Q: What does GGA-PBEsol give for CsKCAs2 (Cm, no. 8) (3 + 3 superlattice) (remark: doubtful)?
A: The mh* (harmonic average over directions) is 1.055 m_e.

Q: What does r²SCAN give for KSbSTe (P21/m, no. 11) (remark: doubtful)?
A: The mh* (harmonic average over directions) is 0.779 m_e.

Q: What does HSE give for YLuBi2O8 (C2, no. 5) (1 + 1 superlattice)?
A: The mh* (harmonic average over directions) is 3.607 m_e.

Q: What does GGA-PBEsol give for Ga2VPO8 (P-4) (1 + 1 superlattice) (remark: doubtful)?
A: The mh* (harmonic average over directions) is 6.293 m_e.

Task: estimate the GLLB-SC result for 3C-GeC.
Answer: mh* (harmonic average over directions) 0.342 m_e

Task: estimate the r²SCAN result for ZnSnAsP (I212121, no. 24) (1 + 1 superlattice).
Answer: mh* (harmonic average over directions) 0.138 m_e

Q: What does GGA-PBEsol give for AgCuAl2Se2Te2 (C2, no. 5)?
A: The mh* (harmonic average over directions) is 0.289 m_e.

Q: What does r²SCAN give for Sr4AgAuO4F2 (C2/m, no. 12) (remark: doubtful)?
A: The mh* (harmonic average over directions) is 8.262 m_e.

Q: What does HSE give for Ga2AlInPAs3 (Pmm2, no. 25) (2 + 2 superlattice)?
A: The mh* (harmonic average over directions) is 0.220 m_e.

Task: estimate the AM05 result for BaSrOTe (P4/nmm, no. 129) (1 + 1 superlattice) (remark: doubtful).
Answer: mh* (harmonic average over directions) 0.653 m_e

Task: estimate the GLLB-SC result for MgSe (P42/mnm, no. 136).
Answer: mh* (harmonic average over directions) 0.963 m_e

Q: What does vdW-DF-cx give for Ba2Sr2SbBiO (Cm) (2 + 2 superlattice)?
A: The mh* (harmonic average over directions) is 0.270 m_e.